Computed values

Formula  Space group  System  Functional  Remark  Result
monoclinic In$_2$AlF$_6$  C2/m  -  SevenNet-0 (machine-learned potential)  -  lowest ω$_{opt}$(Γ) (< 0 if imaginary) 30.35 cm^-1
rhombohedral Sb$_2$Al$_5$P$_4$As$_3$  R3m  -  PET-MAD-S 1.6 (machine-learned potential)  -  lowest ω$_{opt}$(Γ) (< 0 if imaginary) -31.23 cm^-1
orthorhombic Ag$_9$Au  Pmmm  -  EAM (force field)  -  lowest ω$_{opt}$(Γ) (< 0 if imaginary) 26.50 cm^-1
trigonal ZrNbInC  P$\bar{3}$m1  -  PBEsol  -  lowest ω$_{opt}$(Γ) (< 0 if imaginary) 66.77 cm^-1
orthorhombic Ni$_2$CuAl$_6$  Immm  -  PBEsol  -  lowest ω$_{opt}$(Γ) (< 0 if imaginary) 139.8 cm^-1
rhombohedral Co$_2$Ag$_2$Cu  R3m  -  EAM (force field)  -  lowest ω$_{opt}$(Γ) (< 0 if imaginary) 53.09 cm^-1
tetragonal BaMgAsH  P4/nmm  -  PBEsol  -  lowest ω$_{opt}$(Γ) (< 0 if imaginary) 74.72 cm^-1; relative permittivity ε$_r$ (electronic contribution, averaged over directions) 7.854; static refractive index n(0) averaged over directions 2.802
Mg5ZnS2Te4  P3m1  -  SOGGA  -  lowest ω$_{opt}$(Γ) (< 0 if imaginary) 21.50 cm^-1; relative permittivity ε$_r$ (electronic contribution, averaged over directions) 5.771; static refractive index n(0) averaged over directions 2.402
trigonal Al$_4$NPAs$_2$  P3m1  -  PET-OMAD-S (machine-learned potential)  -  lowest ω$_{opt}$(Γ) (< 0 if imaginary) 52.37 cm^-1
tetragonal HfZrN$_2$O  I4mm  -  PBEsol  -  lowest ω$_{opt}$(Γ) (< 0 if imaginary) 168.0 cm^-1
tetragonal CrPd$_2$Ag  P4/mmm  -  r2SCAN  -  lowest ω$_{opt}$(Γ) (< 0 if imaginary) 123.1 cm^-1
monoclinic CdSnZn$_2$Te$_4$  C2/m  -  MACE-MPA-0 (machine-learned potential)  -  lowest ω$_{opt}$(Γ) (< 0 if imaginary) 26.84 cm^-1
tetragonal AgCu$_2$AsTe$_4$  I$\bar{4}$2m  -  PET-MAD-S 1.6 (machine-learned potential)  -  lowest ω$_{opt}$(Γ) (< 0 if imaginary) 40.07 cm^-1
rhombohedral Mn$_4$Be$_3$S$_6$Se  R3m  -  PET-OMat-S (machine-learned potential)  -  lowest ω$_{opt}$(Γ) (< 0 if imaginary) 30.62 cm^-1
Ga2Al4Sb3As3  P3m1  -  PBEsol  -  lowest ω$_{opt}$(Γ) (< 0 if imaginary) 27.18 cm^-1
tetragonal Rb$_3$MnCl$_5$  I4/mcm  -  PET-OMat-S (machine-learned potential)  -  lowest ω$_{opt}$(Γ) (< 0 if imaginary) 21.59 cm^-1
orthorhombic Co$_7$Pd  Imm2  -  MACE-MPA-0 (machine-learned potential)  -  lowest ω$_{opt}$(Γ) (< 0 if imaginary) 96.75 cm^-1
tetragonal Np  P4/nmm  +3.6% biaxial strain in the (001) plane, other dimensions held  SOGGA11  -  lowest ω$_{opt}$(Γ) (< 0 if imaginary) 56.07 cm^-1
rhombohedral K$_2$CdSnCl$_6$  R3  -  PET-OMAD-S (machine-learned potential)  -  lowest ω$_{opt}$(Γ) (< 0 if imaginary) 48.52 cm^-1
CrMg6  Fm-3m  -  PET-OMat-S (machine-learned potential)  not the ground state  lowest ω$_{opt}$(Γ) (< 0 if imaginary) -47.92 cm^-1
monoclinic C$_2$H$_5$F$_6$N$_2$As  P2$_1$/c  -  rVV10  -  lowest ω$_{opt}$(Γ) (< 0 if imaginary) 33.88 cm^-1
hcp Ta  P63/mmc  -  r2SCAN  doubtful  lowest ω$_{opt}$(Γ) (< 0 if imaginary) -74.73 cm^-1
hexagonal LuIrAl  P$\bar{6}$2m  -  r2SCAN  -  lowest ω$_{opt}$(Γ) (< 0 if imaginary) 76.91 cm^-1
hexagonal ordered ScP$_{0.5}$Sb$_{0.5}$  P6$_3$/mmc  -  PET-OMat-S (machine-learned potential)  -  lowest ω$_{opt}$(Γ) (< 0 if imaginary) 75.55 cm^-1
orthorhombic AlSb  Cmcm  -  r2SCAN  doubtful: it relaxed to a cell whose proportions differ from the given one's by over 8%  lowest ω$_{opt}$(Γ) (< 0 if imaginary) 72.64 cm^-1
CsCrTe2  R3m  -  LDA  -  lowest ω$_{opt}$(Γ) (< 0 if imaginary) 59.74 cm^-1
triclinic C$_7$H$_7$NO$_3$S  P$\bar{1}$  at 2 GPa  r2SCAN+D3(BJ)  -  lowest ω$_{opt}$(Γ) (< 0 if imaginary) 57.08 cm^-1
tetragonal Pd$_5$PbGe  P4/mmm  -  HSE06  -  lowest ω$_{opt}$(Γ) (< 0 if imaginary) 79.09 cm^-1
cubic Ca$_8$Cu  Fm$\bar{3}$m  -  PBEsol  -  lowest ω$_{opt}$(Γ) (< 0 if imaginary) 66.88 cm^-1
tetragonal ordered BaSrSi$_{0.5}$Ge$_{0.5}$  P$\bar{4}$m2  -  vdW-DF-C09  -  lowest ω$_{opt}$(Γ) (< 0 if imaginary) 15.91 cm^-1
tetragonal Sr$_2$MgAl$_7$  P$\bar{4}$m2  -  PBEsol  -  lowest ω$_{opt}$(Γ) (< 0 if imaginary) 58.70 cm^-1
tetragonal Fe$_2$PdB$_2$  P4/mbm  -  LDA  -  lowest ω$_{opt}$(Γ) (< 0 if imaginary) -47.72 cm^-1